At the r²SCAN level, amorphous Ti-doped SiO2 (8 cation % Ti) (remark: a learned potential made the glass) shows a static dielectric constant ε0 of 4.125. At the r²SCAN level, amorphous La85Ta9Hf6 oxide (remark: a learned potential made the glass) shows a static dielectric constant ε0 of 25.312. At the r²SCAN level, amorphous As31Ge28Se25Te16 (remark: a learned potential made the glass) shows a static dielectric constant ε0 of 16.028. According to r²SCAN, a-Se-Si-Te (33 at.% Si and 10 at.% Te, balance Se) (remark: a learned potential made the glass) has a static dielectric constant ε0 of 6.321.